Calculated properties

Formula & System & Theory & Remark & Energy relative to the polar Pca21 phase [meV per formula unit] \\
\hline
tetragonal polymorph of Hf0.5Zr0.5O2 (P42/nmc) with 6.25% of its cation sites taken by Sc and 6.25% by P & stress-free, Hf14Zr14Sc2P2O64 SQS supercell, one configuration & r2SCAN+rVV10 & this method missed its lab check; the tetragonal cell is distorted, and is tetragonal only on average & -89.4 \\
antipolar Pbca phase of ZrO2 with 6.25% cation-site Al and 3.12% anion-site Cl substitution & stress-free, Zr30Al2O62Cl2 SQS supercell, one configuration & r2SCAN+rVV10 & not checked against measurements & 6.7 \\